First-principles data

| Formula | Symmetry | System | Theory | Result |
|---|---|---|---|---|
| LaGa2 | P6/mmm | - | PBE | density of states N(E) averaged over approximately E$_{F}$ ± 0.2 eV 0.547 states/eV per atom; mean Fermi speed 4.555 10⁵ m/s |
| FeB-type hafnium monosilicide(001) | Pnma | 12.9 Å film | LDA | density of states N(E) averaged over approximately E$_{F}$ ± 0.2 eV 0.605 states/eV per atom |
| VWN$_{2}$(10$\bar{1}$0) | P$\bar{3}$m1 | 7.3 Å film | WC | density of states N(E) averaged over approximately E$_{F}$ ± 0.2 eV 0.654 states/eV per atom |
| 3R-tantalum disulfide | R3m | 2D form, 1 layer | WC | density of states N(E) averaged over approximately E$_{F}$ ± 0.2 eV 0.744 states/eV per atom |
| TaSSe | P2$_{1}$/m | 2D form, 5 layers | r2SCAN+D3(BJ) | density of states N(E) averaged over approximately E$_{F}$ ± 0.2 eV 0.453 states/eV per atom |
| β-diniobium nitride(10$\bar{1}$0) | P$\bar{3}$1m | 18.2 Å film | revPBE | density of states N(E) averaged over approximately E$_{F}$ ± 0.2 eV 0.567 states/eV per atom |
| NiCoGeSi(100) | P2$_{1}$ | 13.7 Å film | r²SCAN | density of states N(E) averaged over approximately E$_{F}$ ± 0.2 eV 0.433 states/eV per atom |
| Ti2GeSi3 | C2 | (100) surface, 4.2 Å film | r²SCAN | density of states N(E) averaged over approximately E$_{F}$ ± 0.2 eV 0.521 states/eV per atom |
| IrTiSi$_{2}$ | Pmn2$_{1}$ | - | PBE | density of states N(E) averaged over approximately E$_{F}$ ± 0.2 eV 0.517 states/eV per atom |
| ReMoS$_{4}$ | Cm | 2D form, 1 layer | optB88-vdW | density of states N(E) averaged over approximately E$_{F}$ ± 0.2 eV 0.558 states/eV per atom |
| TaSiC$_{2}$(11$\bar{2}$0) | P3m1 | 9.7 Å film | PBE | density of states N(E) averaged over approximately E$_{F}$ ± 0.2 eV 0.310 states/eV per atom |
| SnMoS4 | Pmmn | sheet, 2 layers | PBE+D3(BJ) | density of states N(E) averaged over approximately E$_{F}$ ± 0.2 eV 0.357 states/eV per atom |